Calculated properties

orthorhombic Cs3Au3Sb2 [Cmcm] by r2SCAN -> calculated bandgap 1.38 eV